Simulation summary

Within r²SCAN, Cs2F6InLi (space group Fm-3m, no. 225) is found to have a density of states effective mass for electrons of 0.69 m₀, an effective density of states for electrons at T = 300 K of 1.4e+19 cm⁻³, a ΔE to next CB of 2.95 eV, an effective mass of holes of 5.0 m₀, a hole DOS effective mass of 25 m₀ and a valence band effective density of states Nv at 300 K of 3.2e+21 cm⁻³.

Within r²SCAN shifted to the HSE06 gap, Ac2O8OsTl (space group P-1, no. 2) is found to have a calculated optical absorption onset relative to Eg of 0.11 eV, a direct optical absorption onset E_onset at 10 μm⁻¹ of 2.11 eV, an optical absorption coefficient for vertical transitions at a wavelength of 589 nm of 9.9 per μm and an ideal solar cell efficiency η (thickness L = 0.5 μm, direct absorption) of 24.9 %.

Within r²SCAN+U, CoLi3MnO6 (space group C2, no. 5) is found to have a valence band effective density of states Nv at 300 K of 9e+19 cm⁻³, a spacing between the uppermost valence band and the next one of like spin of 0.31 eV and an energy spacing ΔE between the α- and β-spin valence-band tops of 0.49 eV.

EuGeS3 (space group P-1) was studied in r²SCAN+rVV10 shifted to the HSE06 gap, where its principal refractive index at 589 nm (41° from b) equals 2.82, its refractive index at 589 nm in a direction 37° from the a axis equals 3.00 and its refractive index at 28° from [001] at a wavelength of 589 nm equals 3.12.

C7H4BrN3O2 (space group P21/c, no. 14) was studied in r²SCAN+rVV10, where its average QTAIM charge of C equals 0.29 e, its average QTAIM charge of H equals 0.32 e, its average QTAIM charge of O equals -0.51 e, its average QTAIM charge of N equals -0.76 e and its average QTAIM charge of Br equals -0.01 e.

F5GdK2 (space group Pnma, no. 62) was studied in r²SCAN, where its density of states effective mass for electrons equals 48 m₀, its effective density of states for electrons at T = 300 K equals 8.3e+21 cm⁻³, its energy of the next same-spin conduction band above the lowest conduction band equals 0.00 eV, its hole DOS effective mass equals 28 m₀, its valence band effective density of states Nv at 300 K equals 3.7e+21 cm⁻³ and its spacing between the uppermost valence band and the next one of like spin equals 0.00 eV.

Within r²SCAN, CsGdW2O8 (space group P-3m1) is found to have a calculated electronic band gap of 5.05 eV.

Within r²SCAN+U+rVV10, (NH4)3KCu2Cl8·4H2O (space group P-4, no. 81) is found to have an abs(CQ) for Cu of 85.5 MHz and a max. NQR freq. (Cu) of 43.0 MHz.

Ag2IrLa4Pt (space group P2/m, no. 10) was studied in r²SCAN, where its elastic constant C44 equals 26.7 GPa, its elastic constant C55 equals 26.5 GPa, its elastic constant C66 equals 22.6 GPa, its elastic constant C15 equals -10.5 GPa, its elastic constant C25 equals 10.4 GPa and its elastic constant C35 equals -0.3 GPa.

Within r²SCAN, HOU (space group F-43m, no. 216) is found to have a U-site μ_spin magnitude (incl. SOC) of 2.04 Bohr magnetons and a net spin moment with SOC of 2.85 μB per formula unit.

Sr10CuRu4O20 (space group I4/m) was studied in r²SCAN, where its volume equals 13.7 A^3/atom.

In6LaPt4 (space group I-42m, no. 121) was studied in r²SCAN, where its ρλ product along the least favorable axis equals 58.8 ×10⁻¹⁶ Ω m².

Mo3O16P4 (space group P21/c, no. 14) was studied in r²SCAN+U, where its E_VBM − E_VBM(opposite spin) equals 1.65 eV and its spin splitting between the conduction band edges equals 1.13 eV.

Within r²SCAN+U, K3Ca2PuO6 (space group C2/m) is found to have an electron occupation of the 2p subshell per oxygen atom of 5.1 and an O 2p-band center vs. VBM (occupied states) of -1.79 eV.

Within r²SCAN, ClGdO4W (space group C2/m, no. 12) is found to have a Gd-site μ_spin magnitude (incl. SOC) of 6.85 Bohr magnetons.

Fe2Ge2La3N3 (space group I4/mmm, no. 139) was studied in r²SCAN, where its m(Fe) equals 2.48 Bohr magnetons and its m(Ge) equals -0.04 Bohr magnetons.

Within r²SCAN shifted to the HSE06 gap, Rb2TlScF6 (space group R-3) is found to have a direct optical absorption onset E_onset at 1 μm⁻¹ of 6.24 eV, a calculated optical absorption onset relative to Eg of 0.02 eV, a direct optical absorption onset E_onset at 10 μm⁻¹ of 6.46 eV, an optical absorption coefficient for vertical transitions at a wavelength of 589 nm of 0.00 per μm and an ideal solar cell efficiency η (thickness L = 0.5 μm, direct absorption) of 0.0 %.

PdPtZr4 (space group Cmmm, no. 65) was studied in r²SCAN, where its Zr-4d N(EF) per eV per Zr atom equals 0.50, its Pd-4d N(EF) per eV per Pd atom equals 0.18 and its Pt-5d N(EF) per eV per Pt atom equals 0.21.

Within r²SCAN, Mg2NiIn3 (space group Cmcm) is found to have a principal EFG component Vzz at the Mg site of 1.98 ×10²¹ V/m², an EFG asymmetry parameter η at the Mg site of 0.11, an abs(CQ) for Mg of 9.52 MHz, a max. NQR freq. (Mg) of 2.85 MHz, a principal EFG component Vzz at the Ni site of 1.24 ×10²¹ V/m² and an EFG asymmetry parameter η at the Ni site of 0.58.

FeFr3H6 (space group Fm-3m, no. 225) was studied in r²SCAN, where its density of states effective mass for electrons equals 0.40 m₀, its effective density of states for electrons at T = 300 K equals 6.3e+18 cm⁻³, its energy of the next same-spin conduction band above the lowest conduction band equals 1.33 eV, its separation between Ec↑ and Ec↓ equals 0.65 eV, its effective mass of holes equals 22 m₀ and its hole DOS effective mass equals 14 m₀.

CoGa4NiY2 (space group Amm2, no. 38) was studied in r²SCAN, where its electron occupation of the 4d subshell per yttrium atom equals 2.1, its DOS-weighted average of E − EF over occupied Y 4d states equals -2.37 eV, its electron occupation of the 3d subshell per cobalt atom equals 7.9, its DOS-weighted average of E − EF over occupied Co 3d states equals -1.47 eV, its electron occupation of the 3d subshell per nickel atom equals 8.8 and its DOS-weighted average of E − EF over occupied Ni 3d states equals -1.98 eV.

Within r²SCAN, La2Ni2Y3 (space group C2/m, no. 12) is found to have an elastic constant C44 of 17.1 GPa, an elastic constant C55 of 18.6 GPa, an elastic constant C66 of 18.4 GPa, an elastic constant C15 of 1.3 GPa, an elastic constant C25 of -3.2 GPa and an elastic constant C35 of -7.2 GPa.

Within r²SCAN, In4Zr5 (space group P63/mcm, no. 193) is found to have an average QTAIM charge of Zr of 0.96 e and an average QTAIM charge of In of -1.20 e.

Within r²SCAN, ErFO3Se (space group P21/c, no. 14) is found to have a me* of 1.60 m₀.

Within r²SCAN+rVV10, BaSe4SnTl2 (space group I-42m, no. 121) is found to have a me* of 0.71 m₀.

Within r²SCAN, As4Ba3Ni4 (space group Pmmm, no. 47) is found to have a magnetization M of 0.00 μB per atom.

Hf3Pt2Sc (space group Pmc21, no. 26) was studied in r²SCAN, where its g(EF) equals 0.48 per eV per atom.

Cu4InY5 (space group P4/mmm, no. 123) was studied in r²SCAN, where its calculated electronic band gap equals 0.00 eV.

Zr4SnSb7 (space group Pm) was studied in r²SCAN, where its electron occupation of the 5s subshell per antimony atom equals 1.6, its DOS-weighted average of E − EF over occupied Sb 5s states equals -9.58 eV, its electron occupation of the 5p subshell per antimony atom equals 3.4 and its DOS-weighted average of E − EF over occupied Sb 5p states equals -3.16 eV.

PdGeTe3 (space group C2/m) was studied in r²SCAN+rVV10, where its energy above hull (E_hull) equals 82 meV per atom, its cohesive energy equals 3.36 eV atom⁻¹, its theoretical density equals 6.18 g cm⁻³ and its energy of formation including the spin-orbit interaction equals -0.149 eV atom⁻¹.

Within r²SCAN, BMgRu (space group Cmcm, no. 63) is found to have a volume-normalized absorption cross section of a small nanosphere in water (400–700 nm) of 14 μm²/μm³ and a volume-normalized absorption cross section of a small nanosphere in water (700–1350 nm) of 11 μm²/μm³.

CrRuGa (space group I4mm) was studied in r²SCAN, where its principal EFG component Vzz at the Cr site equals -1.13 ×10²¹ V/m², its EFG asymmetry parameter η at the Cr site equals 0.62, its abs(CQ) for Cr equals 4.10 MHz, its max. NQR freq. (Cr) equals 2.18 MHz, its principal EFG component Vzz at the Ru site equals 1.41 ×10²¹ V/m² and its EFG asymmetry parameter η at the Ru site equals 0.46.